First-principles data

- α-cristobalite SiO₂(101) with a single-silanol density of 4.9 nm⁻², reaction O-SiH2(NHtBu)* + N2O → O-SiH(NHtBu)(OH)* + N2 (oxidant's insertion; following O-H* + SiH2(NHtBu)2 → O-SiH2(NHtBu)* + tBuNH2; the grafted Si is bonded to one O of the surface), cell area 1.63 nm²: transition-state theory on rev-vdW-DF2//r²SCAN+rVV10 (remark: not checked against measurements; a lower path may exist) log10 of the rate constant of crossing the barrier in s⁻¹ (from the adsorbed state, 300 °C) -2.8, log10 of the rate constant of crossing the barrier in s⁻¹ (from the adsorbed state, 400 °C) -0.4